At the ωB97M-V/SMD//B3LYP-D4 with 12 explicit outer waters level, the aqueous equilibrium [PO(OH)3] ⇌ [PO2(OH)2]⁻ + H⁺ (remark: this method missed its lab check; the method's mean absolute error on like measurements is 1.6 log units) shows a pKa at 25 °C of 0.4 and a standard Gibbs energy of reaction at 25 °C of 2.3 kJ/mol.
According to r2SCAN-D4/SMD//B3LYP-D4 with no outer waters and a literature proton hydration energy, the aqueous equilibrium [Ru(NH2OH)(H2O)5]²⁺ ⇌ [Ru(NH2OH)(OH)(H2O)4]⁺ + H⁺ (ligand, in any protonation state: hydroxylamine) (remark: the same calculation in ωB97M-V/SMD missed its lab check; the method's mean absolute error on like measurements is 4.0 log units) has a pKa at 25 °C of 6.6.
At the DLPNO-CCSD(T)/CBS//B3LYP-D4 plus ωB97M-V/SMD solvation with no outer waters and a literature proton hydration energy level, the acid dissociation [Zn(C3H2O4)(H2O)4] ⇌ [Zn(C3H2O4)(OH)(H2O)3]⁻ + H⁺ in water (ligand, in any protonation state: malonate) (remark: the same calculation in ωB97M-V/SMD missed its lab check; the method's mean absolute error on like measurements is 4.4 log units) shows a pKa at 25 °C of 13.9.
According to r2SCAN-D4/SMD//B3LYP-D4 with 12 explicit outer waters, the acid dissociation [TaO(C2H4NO2)(OH)2(H2O)] ⇌ [TaO(C2H4NO2)(OH)3]⁻ + H⁺ in water (ligand, in any protonation state: glycinate) (remark: the same calculation in ωB97M-V/SMD missed its lab check; the method's mean absolute error on like measurements is 2.6 log units) has a pKa at 25 °C of 5.2.
According to PBE0-D3(BJ)/SMD//B3LYP-D4 with no outer waters and a literature proton hydration energy, [Ru(NH3)3(H2O)3]²⁺(aq) ⇌ [Ru(NH3)3(OH)(H2O)2]⁺(aq) + H⁺(aq) (remark: the same calculation in ωB97M-V/SMD missed its lab check; the method's mean absolute error on like measurements is 4.1 log units) has a pKa at 25 °C of 15.8.
According to PBE0-D3(BJ)/SMD//B3LYP-D4 with 12 explicit outer waters, the loss of H⁺ and H2O from [Sn(H2O)5]²⁺ to give [Sn(OH)(H2O)3]⁺ in aqueous solution (remark: the same calculation in ωB97M-V/SMD missed its lab check; the method's mean absolute error on like measurements is 2.2 log units) has a pKa at 25 °C of 2.5.
At the ωB97M-V/C-PCM//B3LYP-D4 with no outer waters and a literature proton hydration energy level, the aqueous equilibrium [Bi(C3H4N2)(H2O)7]³⁺ ⇌ [Bi(C3H4N2)(OH)(H2O)4]²⁺ + 2 H2O + H⁺ (ligand, in any protonation state: pyrazole) (remark: the same calculation in ωB97M-V/SMD missed its lab check) shows a pKa at 25 °C of -7.7.
According to PBE0-D3(BJ)/SMD//B3LYP-D4 with 12 explicit outer waters, the acid dissociation [Zn(C4H4O6)(H2O)5] ⇌ [Zn(C4H4O6)(OH)(H2O)4]⁻ + H⁺ in water (ligand, in any protonation state: L-tartrate) (remark: the same calculation in ωB97M-V/SMD missed its lab check; the method's mean absolute error on like measurements is 2.2 log units) has a pKa at 25 °C of 9.4.
At the ωB97M-V/SMD//B3LYP-D4 with no outer waters and a literature proton hydration energy level, the acid dissociation [PtCl(OH)3(H2O)2] ⇌ [PtCl(OH)4(H2O)]⁻ + H⁺ in water (remark: this method missed its lab check; the method's mean absolute error on like measurements is 4.1 log units) shows a pKa at 25 °C of 2.7 and a standard Gibbs energy of reaction at 25 °C of 15.4 kJ/mol.
At the PBE0-D3(BJ)/SMD//B3LYP-D4 with 12 explicit outer waters level, the aqueous equilibrium [VO(O2)(H2O)4]⁺ ⇌ [VO(O2)(OH)(H2O)2] + H2O + H⁺ (ligand, in any protonation state: peroxide) (remark: the same calculation in ωB97M-V/SMD missed its lab check; the method's mean absolute error on like measurements is 2.2 log units) shows a pKa at 25 °C of 0.2.
At the ωB97M-V/SMD//B3LYP-D4 with 12 explicit outer waters level, the aqueous equilibrium C6H5N3 ⇌ C6H4N3⁻ + H⁺ (ligand, in any protonation state: benzotriazole) (remark: the method's mean absolute error on like measurements is 1.1 log units) shows a pKa at 25 °C of 8.4 and a standard Gibbs energy of reaction at 25 °C of 47.9 kJ/mol.
At the ωB97M-V/C-PCM//B3LYP-D4 with no outer waters and a literature proton hydration energy level, the dissociation step [RuO2(OH)(H2O)2]⁺ = [RuO(OH)4] + H⁺ (aqueous) (remark: the same calculation in ωB97M-V/SMD missed its lab check; a closed shell was kept, though an open one is lower) shows a pKa at 25 °C of -17.3.
At the PBE0-D3(BJ)/SMD//B3LYP-D4 with no outer waters and a literature proton hydration energy level, the aqueous equilibrium [Ce(OH)(H2O)7]³⁺ ⇌ [CeO(H2O)6]²⁺ + H2O + H⁺ (remark: the same calculation in ωB97M-V/SMD missed its lab check; the method's mean absolute error on like measurements is 4.1 log units) shows a pKa at 25 °C of -4.8.
According to PBE0-D3(BJ)/SMD//B3LYP-D4 with no outer waters and a literature proton hydration energy, [MnF(H2O)5]²⁺(aq) ⇌ [MnF(OH)(H2O)4]⁺(aq) + H⁺(aq) (remark: the same calculation in ωB97M-V/SMD missed its lab check; the method's mean absolute error on like measurements is 4.1 log units) has a pKa at 25 °C of -4.7.
According to LC-ωPBE-D3(BJ)/SMD//B3LYP-D4 with no outer waters and a literature proton hydration energy, the aqueous equilibrium [Nb(C4H4O6)(OH)3(H2O)] ⇌ [NbO(C4H4O6)(OH)2]⁻ + H2O + H⁺ (ligand, in any protonation state: L-tartrate) (remark: the same calculation in ωB97M-V/SMD missed its lab check; the method's mean absolute error on like measurements is 4.1 log units) has a pKa at 25 °C of 1.1.
At the LC-ωPBE-D3(BJ)/SMD//B3LYP-D4 with no outer waters and a literature proton hydration energy level, the aqueous equilibrium [Ga(C2H6O7P2)(OH)(H2O)3] ⇌ [Ga(C2H5O7P2)(OH)(H2O)2]⁻ + H2O + H⁺ (ligand, in any protonation state: 1-hydroxyethane-1,1-diphosphonate) (remark: the same calculation in ωB97M-V/SMD missed its lab check; the method's mean absolute error on like measurements is 4.1 log units) shows a pKa at 25 °C of 1.8.